First-principles data

PBEsol gives Ge4Mn3NiY2 (space group C222) a mean Ni–neighbor distance (4 nearest neighbors) of 2.376 angstrom.
r2SCAN+rVV10 predicts that Ir2CuZn (space group P4mm) has a lowest optical phonon frequency at Γ (imaginary shown as negative) of 114.1 1/cm.
PBEsol gives Hf2Cu (space group P4/mmm) a calculated electronic band gap of 0.0 eV.
HSE12s+SOC gives CaYZn2 (space group Fm-3m) a volume per atom of 24 Å³ per atom.
HSE06 gives AlAsIn3P3 (space group Cm) a calculated electronic band gap of 1.7 eV.
PBEsol gives Ta3HfW2 (space group P4/mmm) a calculated electronic band gap of 0.0 eV.
r2SCAN-L predicts that Ag2Au2Sn (space group Cm) (remark: doubtful: it includes the strain energy of another functional's geometry) has an excess enthalpy over a mechanical mixture of I4/m Ag4Sn and I4/m Au4Sn of -41.87 meV atom⁻¹.
PBEsol predicts that Ge2SSn2Te3 (space group R3m) (+1.5% biaxial strain in the (0001) plane) has a volume per atom of 27 Å³ per atom.
PBEsol gives Au2GeMg2Si3Sr2 (space group C2) an enthalpy of formation of -0.5 eV per atom.
HSE06+D3 predicts that Br3Te (space group Cm) (at 2 GPa) has a largest Br–ligand distance in the first coordination shell of 2.824 angstrom and a dilatation ΔV/V of -15.82 %.
PBEsol predicts that O12SbY6 (space group R-3) has a second-order elastic constant C33 of 272.9 GPa, a second-order elastic constant C44 of 59.10 GPa, a Poisson's ratio ν_H in the Hill approximation of 0.318, a longitudinal wave speed c_L in a polycrystal of 6.638 km s⁻¹, a v_t (polycrystal) of 3.428 km s⁻¹ and a Debye temperature from elastic constants of 481.4 K.
r2SCAN+SOC gives LaSn2Sb (space group P4/mmm) a D(E) averaged from about 0.2 eV below to about 0.2 eV above E_F of 0.534 states/eV per atom.
PET-OMat-S (machine-learned potential) predicts that Cd2Mn3Ti6Tl (space group Cmmm) has a lowest optical phonon frequency at Γ (imaginary shown as negative) of 73.94 1/cm.
optPBE-vdW gives PtSSe (space group C2/m) (-1.2% biaxial strain in the (100) plane) a volume per atom of 22 Å³ per atom.
DD-RSH-CAM gives AgInC4N4 (space group P-43m) a calculated electronic band gap of 9.2 eV.
PBEsol predicts that MgCdSSe (space group P3m1) (remark: without LO-TO splitting) has a maximum zone-center phonon frequency (no LO-TO splitting) of 311 1/cm.
HSE06 gives FH4K5 (space group C2/m) an average K-site bond length (6 nearest neighbors) of 2.800 angstrom.
HISS+SOC predicts that As2In6P3Sb (space group C2/m) has a volume per atom of 22 Å³ per atom.
r2SCAN+SOC predicts that GeSc2Se (space group P63/mmc) has an enthalpy of formation of -1.4 eV per atom.
PBEsol gives BaNi2ScSi2 (space group P4mm) a D(E) averaged from about 0.2 eV below to about 0.2 eV above E_F of 0.762 states/eV per atom, a modulus of rigidity (Hill average) of 27.94 GPa, a VRH-averaged elastic modulus E of 70.73 GPa, a second-order elastic constant C11 of 127.0 GPa, a second-order elastic constant C12 of 20.54 GPa and a second-order elastic constant C13 of 37.82 GPa.
HSE06 gives SbZr2 (space group I4/mmm) a volume per atom of 22 Å³ per atom.
DD-r2SCANH gives Al4S2SeTe (space group R3m) a calculated direct gap E_g,dir of 2.567 eV.
HSE06 predicts that NiRu2W (space group P4/mmm) (remark: without LO-TO splitting) has a maximum zone-center phonon frequency (no LO-TO splitting) of 256 1/cm.
r2SCAN-L predicts that Ir4ScSr (space group F-43m) has a D(E) averaged from about 0.2 eV below to about 0.2 eV above E_F of 0.903 states/eV per atom.
HSE06 gives AgBaGa (space group P4/nmm) a D(E) averaged from about 0.2 eV below to about 0.2 eV above E_F of 0.560 states/eV per atom, a modulus of rigidity (Hill average) of 9.18 GPa, a VRH-averaged elastic modulus E of 23.68 GPa, a second-order elastic constant C11 of 51.44 GPa, a second-order elastic constant C12 of 9.18 GPa and a second-order elastic constant C13 of 17.03 GPa.
r2SCAN gives CsKCd2P2 (space group P-3m1) a volume per atom of 30 Å³ per atom.
PBEsol predicts that Be2Hg2STe3 (space group Pmm2) has a calculated electronic band gap of 0.2 eV.
r2SCAN predicts that HfRuTi2 (space group P4/mmm) has a volume per atom of 17 Å³ per atom.
LDA gives InGaBP3 (space group P3m1) (remark: doubtful: the gap is so narrow that the bands may be inverted) a hole effective mass (harmonic mean over directions) of 0.196 m0.
MACE-MPA-0 (machine-learned potential) gives NiRu2 (space group P-62m) a K_0 of 280 GPa.
PBEsol predicts that MoNb2W (space group C2/m) has a lowest optical phonon frequency at Γ (imaginary shown as negative) of 153.0 1/cm, a λ_ep of 0.289 and a 300 K electron mean free path of 15.21 nm.
LDA gives As3IO4 (space group P4/mmm) a volume per atom of 14 Å³ per atom.